Calculated properties

* Cu2ZnSiTe2S2 (space group C2): DFT (r2SCAN) κ_ph,a (300 K, r2SCAN BTE) 5.95 W/m·K, lattice thermal conductivity along the b axis at room temperature (BTE, r2SCAN) 5.88 W/m·K, lattice thermal conductivity along the c axis at room temperature (BTE, r2SCAN) 5.99 W/m·K, cutoff MFP giving half of the total lattice thermal conductivity at room temperature by the BTE with the r2SCAN meta-GGA 120.2 nm, direction-averaged phonon thermal conductivity of the isotopically pure crystal at room temperature from the Boltzmann transport equation with r2SCAN 5.99 W/m·K, four-phonon scattering rate of heat-carrying phonons normalized to their total rate at room temperature (Boltzmann equation, r2SCAN functional) 11.7 %
* Ag₂TeI₄ (space group C2/m): hybrid DFT (HSE06) calculated direct gap E_g^dir 1.64 eV
* BaBi₃O₆ (space group R-3): r2SCAN+rVV10 width of the hyperbolic energy window 0.78 eV, CIELAB chroma 2, CIELAB L* 48, CIELAB a* 1, colour coordinate b* -2, fraction of incident solar radiation absorbed by a flat surface 79 %
* Sr₃Ta₆Si₄O₂₆ (space group P-62m): Boltzmann equation in r2SCAN wave-like tunneling fraction of the lattice thermal conductivity at room temperature from the Boltzmann transport equation with r2SCAN 50.90 %, κ_ph anisotropy ratio (max/min, 300 K, r2SCAN-BTE) 1.85, smallest principal value of the lattice thermal conductivity tensor at room temperature from the Boltzmann transport equation with r²SCAN 1.13 W/m·K, average frequency-normalised phonon linewidth at room temperature (Boltzmann transport, r2SCAN) 6.13 %, average lattice thermal conductivity at room temperature (r2SCAN) 1.45 W/m·K
* Sr₂SiS₄ (space group P2₁): r2SCANh magnetization M 0.0 Bohr magnetons per atom
* spinel CuRh₂Se₄: r2SCAN+rVV10 Drude plasma frequency for E ∥ a 1.93 eV, b-axis plasma energy ħω_p 1.93 eV, Drude plasma frequency for E ∥ c 1.93 eV, highest Drude plasma frequency along any direction 1.93 eV
* ZrMo₇(112) slab (space group P4/mmm): DFT (r2SCAN) surface formation energy 2.8 J/m²
* VCo₂Ni(10-11) slab (space group R-3m): DFT (PBEsol) surface formation energy 3.2 J/m²
* ordered HgGe₀.₅Si₀.₅P₂ (space group I-4): r2SCAN+rVV10 average volume per atom 22 A^3/atom
* InAsS4 (space group I-4): r2SCAN+rVV10 highest principal lattice thermal conductivity (LTC) at room temperature from an r2SCAN phonon BTE calculation 3.37 W/m·K
* RbSc₅Te₈ (space group C2/m): hybrid DFT (HSE06) calculated direct gap E_g^dir 1.17 eV
* CaLu₂O₄(100) slab (space group Pnma): DFT (r2SCAN) surface formation energy 1.2 J/m²
* Ba3Ta4O12 (space group Im-3m): DFT (r2SCAN) net transport spin polarization along the majority-spin direction 0.00 %
* Ag₂CuAsO₄ (space group P1): DFT (r2SCAN) calculated Kane energy at the minimum direct band gap 0.27 eV
* Cr₂O(PO₄) (space group C2/c): Boltzmann equation in the hybrid HSE06 off-diagonal share of the lattice thermal conductivity at room temperature in an HSE06 BTE calculation 5.17 %, average phonon broadening relative to mode frequency at room temperature from the BTE with the HSE06 hybrid functional 1.52 %
* C14 TaMn₂: DFT (r2SCAN) crystallographic density D_x 11.30 g cm⁻³, signed distance to the hull of all other phases (positive above) -8 meV atom⁻¹, cohesive energy per atom 4.90 eV/atom, D(E_F) 0.78 per eV per atom